Simulation summary

r2SCAN run on Ti2TaGe [P4/mmm] finished: states at the Fermi level = 0.77 per eV per atom
r2SCAN+rVV10 run on Bi2Se2Cl7 [P4/n] finished: field gradient Vzz (Bi) = -21.5 ×10²¹ V/m², field gradient's asymmetry (Bi) = 0.68, quadrupole coupling size (Bi) = 220 MHz, highest NQR line (Bi) = 35.2 MHz, field gradient Vzz (Se) = -30.8 ×10²¹ V/m², field gradient's asymmetry (Se) = 0.67
r2SCAN run on TiPd2Au4 [C2/m] finished: formation energy = -0.34 eV per atom
r2SCAN run on Mg2Co2P [P4/mbm] finished: quadrupole coupling size (Co) = 25.8 MHz, highest NQR line (Co) = 5.41 MHz, field gradient Vzz (P) = 6.63 ×10²¹ V/m², field gradient's asymmetry (P) = 0.00
r2SCAN run on BaAuGe [P63/mmc] finished: colour CIELAB (L*) = 80, colour CIELAB (a*) = -10, colour CIELAB (b*) = 15, colour CIELAB (C*) = 18
r2SCAN run on AgZn2InS4 [I-42m] finished: r2SCAN gap without the coupling = 1.52 eV; vs measured: Ag0.5In0.5ZnS2 (alloy): optical gap 1.95 eV (solid solution of ZnS and AgInS2)
r2SCAN run on SrLa2Au2 [P4/mbm] finished: interband ε2 (3 eV) = 4.4, interband ε2 (5 eV) = 7.2
r2SCAN run on LN-type ZnTiO3 finished: hydrostatic bulk modulus = 192 GPa